DFT results

Na₃BrI₂(001) surface (Immm), 13.3 Å slab
functional: GGA-PBEsol
conduction band minimum below the vacuum level: 2.61 eV